With DFT (r2SCAN), we obtain for a (0 0 1) slab of monoclinic CeRuSn intermetallic [C2/m] (9.6 Å thick layer) a mean distance to the nearest neighbour of 2.372 Å, a distance between the film's outermost nuclei of 7.871 Å and a shortest distance between two atoms of 2.145 Å. Calculations on a two-dimensional structure of monoclinic hafnium zirconium sulfide HfZrS4 [C2/m] (1-layer-thick film) with r2SCAN+D3(BJ) yield a mean distance to the nearest neighbour of 2.549 Å, a height between the outermost atoms of 2.893 Å, a lattice constant a of 3.660 Å and a lattice constant b of 12.67 Å. With DFT (r2SCAN), we obtain for a (1 0 0) slab of tetragonal LaPtPdAl2 intermetallic [P4/nmm] (8.7 Å thick layer) a mean distance to the nearest neighbour of 2.604 Å, a distance between the film's outermost nuclei of 6.952 Å and a shortest distance between two atoms of 2.470 Å. With DFT (r2SCAN), we obtain for a (0 0 1)-oriented orthorhombic tungsten molybdenum silicide WMo2Si6 surface [Fmmm] (20.3 Å thick layer) a mean distance to the nearest neighbour of 2.562 Å, a distance between the film's outermost nuclei of 18.12 Å and a shortest distance between two atoms of 2.502 Å. Calculations on the (100) surface of Pt2GeSi2 [P21/m] (11.9 Å film) with DFT (r2SCAN) yield a mean distance to the nearest neighbour of 2.379 Å, a distance between the film's outermost nuclei of 11.02 Å and a shortest distance between two atoms of 2.273 Å. Calculations on a (11-20) slab of rhombohedral Ta4Mo3 intermetallic [R3m] (6.8 Å thick layer) with DFT (r2SCAN) yield a mean distance to the nearest neighbour of 2.711 Å, a distance between the film's outermost nuclei of 4.680 Å and a shortest distance between two atoms of 2.660 Å. Calculations on a (0 1 0)-oriented orthorhombic ruthenium chromium phosphide RuCrP2 surface [Pmc21] (12.2 Å thick layer) with DFT (r2SCAN) yield a mean distance to the nearest neighbour of 2.277 Å, a distance between the film's outermost nuclei of 11.09 Å and a shortest distance between two atoms of 2.237 Å. With HSE06+D3, we obtain for a sheet of CaOCl [C2/m] (2 layers) a mean distance to the nearest neighbour of 2.196 Å, a height between the outermost atoms of 14.53 Å and a mean spacing of the layers of 8.780 Å. With DFT (r2SCAN), we obtain for a (11-20)-oriented rhombohedral titanium gallium nitride Ti6GaN surface [R-3] (11.5 Å thick layer) a mean distance to the nearest neighbour of 2.128 Å, a distance between the film's outermost nuclei of 10.59 Å and a shortest distance between two atoms of 1.947 Å. With DFT (r2SCAN), we obtain for a (1 0 0)-oriented monoclinic palladium nickel fluoride Pd2NiF8 surface [C2/m] (8.9 Å thick layer) (remark: not the ground state) a mean distance to the nearest neighbour of 1.923 Å, a distance between the film's outermost nuclei of 6.892 Å and a shortest distance between two atoms of 1.733 Å. With hybrid DFT (HSE06), we obtain for a (1 0 0)-oriented orthorhombic rubidium copper oxide RbCuO2 surface [Cmcm] (9.7 Å thick layer) a mean distance to the nearest neighbour of 2.042 Å, a distance between the film's outermost nuclei of 7.391 Å and a shortest distance between two atoms of 1.808 Å. Calculations on a (0 0 1)-oriented orthorhombic niobium platinum silicide NbPtSi surface [Pnma] (14.7 Å thick layer) with DFT (r2SCAN) yield a mean distance to the nearest neighbour of 2.493 Å, a distance between the film's outermost nuclei of 13.31 Å and a shortest distance between two atoms of 2.374 Å.